DFT results

Formula & Space group & System & Theory & Remark & Result \\
\hline
Li3BiO4 & #217 & - & SCAN & doubtful & hole effective mass (harmonic mean over directions) 2.389 m_e \\
YCu3Al2 & #63 & Y-site Zr (Zr(Y)), sublattice concentration 1/4 & r2SCAN+SOC & - & near-Fermi-level density of states (DOS, window half-width ≈ 0.4 eV) 0.411 states/eV per atom \\
Sc2Se3 & R-3m & - & SevenNet-0+D3(BJ) (machine-learned potential) & - & C44 9.10 GPa; Poisson's ratio νH in the Hill approximation 0.300 \\
SrNi4Ga2 & #140 & - & MACE-MPA-0 (machine-learned potential) & without LO-TO splitting & ω_max(Γ) 232 1/cm \\
PtCuAl3 & #156 & - & DFT-PBEsol & - & C33 310.7 GPa; C44 73.00 GPa; Poisson's ratio νH in the Hill approximation 0.266; isotropic aggregate VP 5.653 km/s; polycrystalline transverse sound velocity 3.191 km/s; θD from the mean sound velocity 425.2 K \\
Hf2TiN2 & #12 & (001) face, 11.3 Å thin film & PET-OMat-S (machine-learned potential) & - & surface energy 2.02 J m-2 \\
Al2BPAs2 & P3m1 & - & PET-OMat-S (machine-learned potential) & - & bulk elastic modulus 81 GPa \\
Fe2AlGe & #225 & - & TM & - & near-Fermi-level density of states (DOS, window half-width ≈ 0.4 eV) 0.851 states/eV per atom; spin polarization near EF -13.10 %; maximum local spin moment 0.096 μ_B \\